Formula; System; Functional; Remark; O K-edge absorption onset at a cross section of 0.25 Mb [eV]; Center of gravity of the O K-edge absorption from 528 to 548 eV [eV]; E_peak (O K-edge XAS, peak 1 of 2) [eV]; Energy of the 2nd of 2 peaks in the O K-edge XANES [eV]
a-InGaZnO₄ cooled at a rate of 270 × 10¹² K/s; O atom (neighbours Zn at 1.86 Å (which has 4 O), In at 2.08 Å (6 O), In at 2.08 Å (6 O)), defect-free, quenched sample 2, 1 eV broadening, energy scale calibrated to ZnO's measured peak; LAK with a full core hole on r²SCAN geometries; "such values missed their lab check; a learned potential made the glass"; 531.52; 538.43; 533.2; 536.4